DFT results

Compound & Space group & Method & B$_0$ [GPa] \\
\hline
tetragonal Pt-Mn-Al compound Pt$_2$MnAl & I4/mmm & r²SCAN & 197 \\
Ni7Cu4Zn & P63 & r²SCAN & 181 \\
monoclinic Fe-Rh-Pd compound Fe$_5$Rh$_2$Pd$_3$ & C2/m & r²SCAN & 189 \\
tetragonal Mo-Ir compound MoIr & P4/mmm & r²SCAN & 334 \\
tetragonal Pd-Ag compound Pd$_2$Ag & I4/mmm & r²SCAN & 154 \\
triclinic nickel iron titanium oxide NiFeTi$_2$O$_6$ & P1 & r2SCAN+U & 193 \\
monoclinic strontium hafnium sulfide SrHf$_{20}$S$_{12}$ & P2/m & r²SCAN & 116 \\
monoclinic nickel vanadium fluoride NiV$_2$F$_{12}$ & P2$_1$ & r2SCAN+U+rVV10 & 24 \\
tetragonal gallium titanium telluride GaTiTe & P4/nmm & r²SCAN & 82 \\
Hg$_2$Nb$_2$O$_7$ pyrochlore & - & r²SCAN & 168 \\
MgZnSnO4 & Imma & r²SCAN & 155 \\
monoclinic Li$_2$Ca(CO$_3$)$_2$·2H$_2$O & P2$_1$/c & r2SCAN+rVV10 & 50 \\